Computed values

Within transition-state theory on rev-vdW-DF2//r2SCAN+rVV10, the reaction C4H9S* + H2O → BuSH + OH* at a full inhibitor layer of butanethiol (bound by BuSH → C4H9S* + ½ H2; 6.1 per nm²) on clean W(110) surface (1.48 nm² cell, gas at 10 Pa) (remark: r2SCAN+rVV10 missed its lab check on layers' densities and losses) is found to have a base-10 logarithm of the reverse rate coefficient in s⁻¹ at 250 °C of 11.8, an Ea,des of the gaseous product at 250 °C (Arrhenius) of 0.94 eV, a log10 of the desorption rate constant of the gaseous product in s⁻¹ at 250 °C of 9.6 and a lg of the reactive collision probability at the surface at 250 °C of -10.6.

Within transition-state theory on optB88-vdW//r2SCAN+rVV10, the reaction C5H14NSi* → CH2* + C4H12NSi* at a full inhibitor layer of (dimethylamino)trimethylsilane (bound by SiMe3(NMe2) → SiC5H14N* + ½ H2; 2.0 per nm²) on clean Mo(110) surface (1.54 nm² cell) (remark: r2SCAN+rVV10 missed its lab check on layers' densities and losses; the products may lie far above their lowest places; with estimated vibrations) is found to have a base-10 logarithm of the reverse rate coefficient in s⁻¹ at 250 °C of 8.4.

Within transition-state theory on optB88-vdW//r2SCAN+rVV10, the reaction Cu(dmap)2 → C10H23CuN2O2* + H* (by C-H scission; Cu(dmap)2 = bis(1-dimethylamino-2-propoxo)copper) on clean Ru(0001) surface (1.57 nm² cell, gas at 10 Pa) (remark: r2SCAN+rVV10 missed its lab check on sticking probabilities; other bonds change too) is found to have a base-10 logarithm of the reverse rate coefficient in s⁻¹ at 250 °C of 3.2 and a lg of the reactive collision probability at the surface at 250 °C of 0.0.

The reaction O-H* + HfCp(NMe2)3 → O-Hf(C5H5)(NMe2)2* + HNMe2 (HfCp(NMe2)3 = (cyclopentadienyl)tris(dimethylamido)hafnium) at a full inhibitor layer of 1,3-dimethylimidazol-2-ylidene (bound by IMe + H* → C5H9N2*; 0.8 per nm²) on OH-terminated amorphous HfO₂ (6.7 OH nm⁻²) (1.19 nm² cell, gas at 10 Pa) was studied in transition-state theory on rev-vdW-DF2//r2SCAN+rVV10 (remark: not checked against measurements; from a constrained structure, not a true saddle; one patch of a glass that a learned potential made; the rate leaves out the wait in a deeper state, so may be far too fast; the top may be a constrained point on the way into the layer; with estimated vibrations), where its base-10 logarithm of the reverse rate coefficient in s⁻¹ at 250 °C equals 2.2 and its lg of the reactive collision probability at the surface at 250 °C equals -4.2.

Within transition-state theory on optB88-vdW//r2SCAN+rVV10, the reaction [C4H9S]* + AlHMe2 → Me* + [C4H9S]AlHMe (AlHMe2 = hydridodimethylaluminium) at a full inhibitor layer of butanethiol (bound by BuSH → C4H9S* + ½ H2; 5.6 per nm²) on clean TiN(100) surface (1.78 nm² cell, gas at 10 Pa) (remark: not checked against measurements; from a constrained structure, not a true saddle; in the adsorbed product the ligand only bridges to the surface; other bonds change too; the reference layer relaxed to a lower form; the top may be a constrained point on the way into the layer; with estimated vibrations) is found to have a base-10 logarithm of the reverse rate coefficient in s⁻¹ at 250 °C of 8.7.

The reaction C2H2N3* + H2 → triazole + H* at a full inhibitor layer of 1,2,4-triazole (bound by triazole → C2H2N3* + ½ H2; 5.4 per nm²) on clean Cu(111) surface (1.48 nm² cell, gas at 10 Pa) was studied in transition-state theory on optB88-vdW//r2SCAN+rVV10 (remark: r2SCAN+rVV10 missed its lab check on layers' densities and losses; a higher saddle may lie on the way; a lower path may exist; an unconfirmed saddle; with estimated vibrations), where its base-10 logarithm of the reverse rate coefficient in s⁻¹ at 250 °C equals 4.8 and its lg of the reactive collision probability at the surface at 250 °C equals -11.9.

The reaction Mo(PhEt)2 → C16H19Mo* + H* (by C-H scission; Mo(PhEt)2 = bis(ethylbenzene)molybdenum) on bare C54-phase TiSi₂(001) (1.57 nm² cell, gas at 10 Pa) was studied in transition-state theory on rev-vdW-DF2//r2SCAN+rVV10 (remark: this method missed its lab check on sticking probabilities; a higher saddle may lie on the way; crowded by its periodic images; the slab has a lower form), where its base-10 logarithm of the reverse rate coefficient in s⁻¹ at 250 °C equals 7.6.

The reaction pyridine → C5H4N* + H* (by C-H scission, on the surface's metal atoms) on bare cubic TaN(100), distorted (1.54 nm² cell, gas at 10 Pa) was studied in transition-state theory on r2SCAN+rVV10 (remark: this method missed its lab check on sticking probabilities; a structure isn't fully relaxed; its electronic state is in doubt; the ideal slab's distortion is peculiar to this cell), where its base-10 logarithm of the reverse rate coefficient in s⁻¹ at 250 °C equals 0.4.